According to CCSD(T)//ωB97X-D3(BJ), the gas-phase abstraction SiH2Cl2 + Br → SiHCl2 + HBr (remark: the same calculation in ωB97M-V missed its lab check on activation energies; the saddle lies below the separated products; its basis overbinds saddles with such heavy atoms, so the barrier is probably too low) has a ΔH‡ (298 K, doublet path, vs. separated reactants) of 18.9 kJ/mol.
According to PW6B95-D3(BJ)//ωB97X-D3(BJ), the gas-phase protolysis BBr2I + HI → BBrI2 + HBr (remark: the same calculation in ωB97M-V missed its lab check on activation energies) has a ΔH‡ (298 K, singlet path, vs. separated reactants) of 83.2 kJ/mol.
According to PW6B95-D3(BJ)//ωB97X-D3(BJ), the gas-phase conversion of WO2(CH3O)Cl to WO2(CH3O)2 via protonolysis by CH3OH with release of HCl (remark: the same calculation in ωB97M-V missed its lab check on activation energies) has a ΔH‡ (298 K, singlet path, vs. separated reactants) of 21.9 kJ/mol.
At the r²SCAN-D4//ωB97X-D3(BJ) level, the gas-phase abstraction Co(acac)2 + O → Co(CH3C(O)CHC(CH2)O)(acac) + OH (acac: acetylacetonate) (remark: the same calculation in ωB97M-V missed its lab check on activation energies; the saddle lies below the separated products) shows an enthalpic barrier on the quartet potential energy surface at 298 K with respect to infinitely separated reactants of -133.3 kJ/mol.